- strontium stannate (SrSnO3) in Imma, orthorhombic, K-for-Sr substitution, 1 in 6: DFT-r2SCAN unit cell dimension a 5.733 Å, lattice parameter b 8.090 Å, lattice constant c 5.778 Å, ⟨d_NN⟩ (dopant site, 5-fold coordination) 2.785 Å, lattice volume change on a per-atom basis 0.496 %
- Mo4GaSe8 in F-43m, Zn substituting for Ga, 1 in 4: SevenNet-l3i5 (machine-learned potential) ΔE_sub 0.24 eV
- molybdenum nickel boride (MoNiB2) in P21/m, monoclinic, (010) surface plane, 6.0 Å film: DFT-HSE06 work function 5.05 eV
- CdHg4S4Se in Imm2: DFT-HSE06 calculated band gap 0.50 eV
- Ti2FeCoSb2 in P-4m2: DFT (LDA) DOS within ~0.4 eV of E_F 1.095 states/eV per atom, spin polarization near E_F -20.71 %, maximum spin magnetic moment on a single atom 0.610 μB
- TiW3 in Immm, (010) surface, 8.9 Å film: MS-B86bl (remark: doubtful: it includes the strain energy of another functional's geometry) surface energy 3.06 J m⁻²
- intermetallic TaNbMoMn in F-43m, cubic, neutral Mn-on-Mo antisite, 32-atom cell, from the pure elements: DFT-r2SCAN formation energy 0.08 eV
- TaW2S5Se in Cm, monoclinic: rSCAN DOS within ~0.4 eV of E_F 0.353 states/eV per atom
- RbGeSbBr6 in P312: DFT-PBEsol unit cell dimension a 7.169 Å, lattice constant c 7.583 Å
- Ba2PI in R-3m, rhombohedral, (11-20) surface plane, 7.0 Å film: MACE-MPA-0 (machine-learned potential) surface energy 0.51 J m⁻²
- barium indium selenide (Ba2InSe4) in P21/m, monoclinic: DFT-PBEsol mean atomic volume 30.5 Å3/atom
- intermetallic Sr2Zn4GaSn3 in P-4m2, tetragonal, neutral Sr vacancy, 30-atom cell, from the pure elements: DFT-r2SCAN (remark: doubtful: it includes the strain energy of another functional's geometry) formation energy 3.01 eV
- intermetallic ZrPd3Hg4 in I4/mmm, tetragonal: DFT-r2SCAN calculated density 13.31 g/cm³, mean nearest-neighbour distance 2.972 Å, unit cell dimension a 5.944 Å, lattice constant c 8.567 Å, avg. distance from Zr to its 12 NNs 2.991 Å, avg. distance from Pd to its 12 NNs 2.991 Å
- intermetallic NbPt3Al2 in P4/mmm, tetragonal: PBEsol+DMFT calculated band gap 0.00 eV
- intermetallic ZrPd2Ag in P4/mmm, tetragonal: DFT-PBEsol DOS within ~0.4 eV of E_F 0.425 states/eV per atom
- intermetallic FeIr8 in I4/mmm, tetragonal: DFT-r2SCAN unit cell dimension a 8.118 Å, lattice constant c 3.827 Å, calculated density 20.99 g/cm³, mean nearest-neighbour distance 2.694 Å, minimum interatomic distance 2.689 Å
- lanthanum indium bismuth telluride (LaIn2BiTe4) in P2/m, monoclinic, Ti-for-Bi substitution, 1 in 4: DFT-HSE06 (remark: doubtful: the moment doesn't fit the electron count, so bands are partly filled on this k-mesh) total spin moment m_s of the cell 2 μB, maximum spin magnetic moment on a single atom 1.377 μB
- intermetallic V2W in Fd-3m, cubic, neutral vanadium vacancy, 24-atom cell: DFT-r2SCAN mean outward relaxation of the nearest neighbours around the defect -0.194 Å, maximum host-atom displacement 0.224 Å
- intermetallic Hf5MnRh4 in P4/mmm, tetragonal, (110) surface plane, 4.5 Å film: DFT-PBEsol work function 3.92 eV
- Cd2SnGeAs4 in C2: MS2 (remark: doubtful: it includes the strain energy of another functional's geometry) mixing energy relative to CdSnAs2 and CdGeAs2 in the I-42d structure 3.019 meV atom⁻¹
- titanium platinum germanide (Ti6PtGe2) in P-62m, hexagonal, (10-10) surface plane, 6.2 Å film: DFT-HSE06 work function 4.15 eV
- intermetallic IrPtSn4 in P4/mmm, tetragonal, (101) surface plane, 14.8 Å film: r2SCAN+rVV10 calculated band gap 0.00 eV
- intermetallic Sr2Pd5Au5 in Pmmm, orthorhombic, Na-for-Sr substitution (next to 6 Au and 12 Pd), 1 in 4: DFT-PBEsol ΔE_sub 2.33 eV
- NaLi2Sc6Nb3N12 in Fmm2, orthorhombic: DFT-r2SCAN formation enthalpy -1.62 eV atom⁻¹